crystal & system & functional & remark & Bader charge of Y (ground state) [e] & Bader charge of Y (with the core hole, counting its charge) [e] & range of the initial-state Y 3d5/2 shifts over the like atoms (highest less lowest) [eV] \\
\hline
C-type (bixbyite) Y$_2$O$_3$(111) without adsorbates & surface Y atom (bonded to 5 O, and to S of the adsorbate; 0.9 Å below the adsorbate-free surface's top heavy atom; one of 3 alike) beside reacted EtSH (split into C2H5S (on Y) and H (on O)), coverage 0.52 per nm² & r2SCAN on r2SCAN+rVV10 geometries & other products may be lower & 2.19 & 2.48 & 0.24 \\